Simulation summary

crystal & space group & system & method & remark & directionally averaged hole effective mass (harmonic mean) [m₀] \\
\hline
ordered Zr₀.₅Ti₀.₅O₂ & Pmn2₁ & +2% biaxial strain in the (001) plane & GGA-PBE & doubtful & 2.526 \\